{"formula": "BaLaMgRuO6", "sg": "R3", "xc": "r²SCAN+rVV10", "net spin moment [μB per atom]": 0.0}